First-principles data

crystal  system  theory  remark  result
surface reaction MoO₂F₂_ads → MoOF₂_ads + O_ads on Mo(110) with 14.3 × 10¹⁴ cm⁻² of preadsorbed Al  1.12 nm² cell  harmonic transition-state theory on RPBE//rev-vdW-DF2  an adsorbed state may be short-lived; it may split as it lands; may be too fast, as any rise to the separated fragments isn't counted  log10 of the forward rate coefficient in s⁻¹ at 200 °C 9.0; log10 of the forward rate coefficient in s⁻¹ at 300 °C 9.6; log10 of the forward rate coefficient in s⁻¹ at 400 °C 10.1
the reaction H2* → 2 H* on Al/Co-terminated CoAl(110) precovered with 14.3 Al per nm²  0.91 nm² cell  harmonic transition-state theory on RPBE//rev-vdW-DF2  an adsorbed state may be short-lived  log10 of the forward rate coefficient in s⁻¹ at 200 °C 3.4; log10 of the forward rate coefficient in s⁻¹ at 300 °C 4.6; log10 of the forward rate coefficient in s⁻¹ at 400 °C 5.3
the reaction CHCHCHCHCCH* + O* → CHCHCCHCCH* + OH* on Ir(100)  -  harmonic transition-state theory on RPBE//rev-vdW-DF2  -  log10 of the site-normalized forward rate constant in s⁻¹ at unit coverages, 200 °C -0.6; log10 of the site-normalized forward rate constant in s⁻¹ at unit coverages, 300 °C 1.8; log10 of the site-normalized forward rate constant in s⁻¹ at unit coverages, 400 °C 3.5; log10 of the reverse rate coefficient in s⁻¹ per surface site at 300 °C, for unit coverages of the reacting species 0.5
reaction TaHCp2(NH)* → TaCp2(NH)* + H* on N-terminated ε-TaN(10-11)  -  harmonic transition-state theory on RPBE//rev-vdW-DF2  -  log10 of the forward rate coefficient in s⁻¹ at 200 °C 12.6; log10 of the forward rate coefficient in s⁻¹ at 300 °C 12.7; log10 of the forward rate coefficient in s⁻¹ at 400 °C 12.8; log10 of the reverse rate coefficient in s⁻¹ per surface site at 300 °C, for unit coverages of the reacting species 8.0
the reaction Ru(CH2CHCHCH2)(PhEt)* + O* → Ru(cyclo[C(CHCH3)CHCHCHCHCH])(CH2CHCHCH2)* + OH* on Ru(0001) precovered with 7.5 O per nm²  1.59 nm² cell, PhEt: ethylbenzene  harmonic transition-state theory on RPBE//rev-vdW-DF2  an adsorbate's ring lies on the surface, and has nearly left its metal; an adsorbed state may be short-lived; the barrier may be far too high, as the path may not begin at the reactant's lowest pose; the barrier may be too low, as DFT didn't follow the whole path; may be too fast, as any rise to the separated fragments isn't counted  log10 of the site-normalized forward rate constant in s⁻¹ at unit coverages, 200 °C -3.4; log10 of the site-normalized forward rate constant in s⁻¹ at unit coverages, 300 °C -0.6; log10 of the site-normalized forward rate constant in s⁻¹ at unit coverages, 400 °C 1.4
reaction Rh(CH2CHCHCH2)(Cp)* + O* → Rh(CH2CHCCH2)(Cp)* + OH* on Rh(211) precovered with 7.9 O per nm²  1.78 nm² cell  harmonic transition-state theory on r2SCAN+rVV10//rev-vdW-DF2  the same calculation in rev-vdW-DF2 missed its lab check on clean surfaces' barriers; the layer rearranges into a higher form than its reference, and a lower one may exist; the barrier may be too high, as the path starts above the reactants' lowest state; the slab's lower magnetic state isn't used; may be too fast, as any rise to the separated fragments isn't counted  log10 of the site-normalized forward rate constant in s⁻¹ at unit coverages, 200 °C -1.9; log10 of the site-normalized forward rate constant in s⁻¹ at unit coverages, 300 °C 0.8; log10 of the site-normalized forward rate constant in s⁻¹ at unit coverages, 400 °C 2.7
reaction Ru(EtCp)2* → Ru(cyclo[C(CHCH3)CHCHCHCH])(EtCp)* + H* on Al-terminated RuAl(100) precovered with 22.3 Ru per nm²  1.61 nm² cell  harmonic transition-state theory on rev-vdW-DF2  this method missed its lab check on clean surfaces' barriers; an adsorbate's ring lies on the surface, and has nearly left its metal; it may split as it lands; the search may have missed a lower arrangement of the layer; may be too fast, as any rise to the separated fragments isn't counted  log10 of the forward rate coefficient in s⁻¹ at 200 °C 12.7; log10 of the forward rate coefficient in s⁻¹ at 300 °C 12.7; log10 of the forward rate coefficient in s⁻¹ at 400 °C 12.8
Ni–I bond cleavage in adsorbed NiI, leaving Ni* and I*, on NiAl(100) with Al termination  -  harmonic transition-state theory on optB88-vdW//rev-vdW-DF2  the same calculation in rev-vdW-DF2 missed its lab check on barriers  log10 of the forward rate coefficient in s⁻¹ at 200 °C 9.5; log10 of the forward rate coefficient in s⁻¹ at 300 °C 10.0; log10 of the forward rate coefficient in s⁻¹ at 400 °C 10.3; log10 of the reverse rate coefficient in s⁻¹ per surface site at 300 °C, for unit coverages of the reacting species 10.7
reaction ScI₂* + H* → ScI* + HI* on Sc/Si-terminated ScSi(010) (axes c < a < b)  -  harmonic transition-state theory on r2SCAN+rVV10//rev-vdW-DF2  the same calculation in rev-vdW-DF2 missed its lab check on barriers; close to its periodic image, so may depend on the cell's size; a lower minimum lies just before the saddle; no saddle, and the path may rise further  log10 of the site-normalized forward rate constant in s⁻¹ at unit coverages, 200 °C -21.4; log10 of the site-normalized forward rate constant in s⁻¹ at unit coverages, 300 °C -15.2; log10 of the site-normalized forward rate constant in s⁻¹ at unit coverages, 400 °C -10.8
the reaction Si3H8* → SiH3SiH2* + SiH3* on Si-terminated CoSi2(111) precovered with 0.7 iPr-dad per nm²  1.49 nm² cell, iPr-dad: 1,4-diisopropyl-1,4-diazabutadiene  harmonic transition-state theory on rev-vdW-DF2  this method missed its lab check on clean surfaces' barriers  log10 of the forward rate coefficient in s⁻¹ at 200 °C 3.4; log10 of the forward rate coefficient in s⁻¹ at 300 °C 4.8; log10 of the forward rate coefficient in s⁻¹ at 400 °C 5.9; log10 of the reverse rate coefficient in s⁻¹ per surface site at 300 °C, for unit coverages of the reacting species -7.7; log10 of the reactive sticking probability at 300 °C, assuming no blocking by the layer -6.1
reaction TiCpCl2* → TiCpCl* + Cl* on Si/Ti-terminated Ti5Si3(0001)  -  harmonic transition-state theory on rev-vdW-DF2  this method missed its lab check on barriers; the program warned about an electronic state; an adsorbate's ring lies on the surface, and has nearly left its metal  log10 of the forward rate coefficient in s⁻¹ at 200 °C 8.7; log10 of the forward rate coefficient in s⁻¹ at 300 °C 9.4; log10 of the forward rate coefficient in s⁻¹ at 400 °C 9.9
the reaction RuCl4* + H* → RuCl3* + HCl* on Ru/Si-terminated CsCl-type RuSi(110) precovered with 12.3 H per nm²  0.97 nm² cell  harmonic transition-state theory on rev-vdW-DF2  this method missed its lab check on clean surfaces' barriers; the surface itself rearranges; the layer rearranges into a higher form than its reference, and a lower one may exist; may be too fast, as any rise to the separated fragments isn't counted  log10 of the site-normalized forward rate constant in s⁻¹ at unit coverages, 200 °C 8.6; log10 of the site-normalized forward rate constant in s⁻¹ at unit coverages, 300 °C 9.5; log10 of the site-normalized forward rate constant in s⁻¹ at unit coverages, 400 °C 10.2